Calculated properties

| compound | symmetry | system | functional | result |
|---|---|---|---|---|
| AlSr | - | film, in (10-10) orientation,, around 12 angstroms thick, outermost aluminum swapped out for gallium | r2SCAN meta-GGA | electronic density of states near the Fermi level (within about 0.2 eV) 0.737 states/eV per atom |
| CrRu2 (100) surface | C2/m, no. 12 | 18.5 Å thick | DFT (PBEsol) | electronic density of states near the Fermi level (within about 0.2 eV) 1.074 states/eV per atom |
| CuNiZr4 (101) surface | P4/mcc, no. 124 | 4.0 Å thick | DFT (PBEsol) | electronic density of states near the Fermi level (within about 0.2 eV) 1.330 states/eV per atom |
| Nb5W3 | P4/mmm, no. 123 | - | HSE06 hybrid DFT | electronic density of states near the Fermi level (within about 0.2 eV) 0.778 states/eV per atom |
| CrP2 (100) surface | C2/m, no. 12 | 14.1 Å thick | DFT (PBEsol) | electronic density of states near the Fermi level (within about 0.2 eV) 0.394 states/eV per atom |
| Au3CuIn2Sn6 (10-10) surface | P-3m1, no. 164 | 11.4 Å thick | HISS | electronic density of states near the Fermi level (within about 0.2 eV) 0.340 states/eV per atom |
| Ru | R-3m | - | OFR2 | electronic density of states near the Fermi level (within about 0.2 eV) 0.865 states/eV per atom; ⟨vF⟩ 5.432 10⁵ m/s |
| Fe3B4 | Immm | - | r2SCAN meta-GGA | electronic density of states near the Fermi level (within about 0.2 eV) 0.398 states/eV per atom; spin polarization near the Fermi level -35.04 %; largest single-site spin moment (m_max) 1.709 μB |